Computed values

Compound; Space group; System; Theory; Remark; Result; measured
In6TeSe2S3; P3m1; uniaxially strained by -1% along [11-20]; HSE06+D3; -; average lateral strain 0.209 %; -
V3Co; Pm-3n; -3% uniaxial strain along [001], other dimensions held; DFT-HSE06; -; "D(E) averaged from about 0.2 eV below to about 0.2 eV above EF 0.347 states/eV per atom; E_strain 17.00 meV per atom; uniaxial stress σ (positive in tension) -15.57 GPa"; -
VRhTe; F-43m; -; DFT-r2SCAN; without LO-TO splitting; ω_max(Γ) 174 cm⁻¹; -
In2SnF6; C2/m; -; DFT-HSE06; -; theoretical electronic band gap 2.66 eV; -
B2AsBi; R3m; -; r²SCAN+SOC; -; enthalpy of formation 0.50 eV per atom; -
ScTaCoSi2; C2/m; -1% biaxial strain in the (010) plane; MS-B86bl; -; D(E) averaged from about 0.2 eV below to about 0.2 eV above EF 0.605 states/eV per atom; -
K2CdCl4; C2/m; -; PBEsol+D3(BJ); -; volume 24.3 Å^3/atom; -
KVCl6; F-43m; -; DFT-PBEsol; doubtful; ε(0) 10.2; -
Cs2AgBiCl6 double perovskite; Fm-3m; -; GW (G0W0 from HSE06); -; theoretical electronic band gap 3.44 eV; band gap 2.77 eV (elpasolite (double perovskite), powder, indirect)
ThCr2Si2-type BaPd2As2; I4/mmm; at 3 GPa; DFT (LDA); -; D(E) averaged from about 0.2 eV below to about 0.2 eV above EF 0.434 states/eV per atom; -
Ba2SnTiO6; Fm-3m; -; MACE-MPA-0 (machine-learned potential); -; enthalpy of formation -2.78 eV per atom; -
ScRhIn5; P4/mmm; uniaxially strained by -0.5% along [100]; v2-sregTM; -; D(E) averaged from about 0.2 eV below to about 0.2 eV above EF 0.321 states/eV per atom; -